Calculated properties

Task: estimate the SevenNet-0+D3(BJ) (machine-learned potential) result for LaYAl₂O₆ (#123).
Answer: LaAlO₃–YAlO₃ mixing energy (Pm3̄m endmembers as reference) 2.171 meV atom⁻¹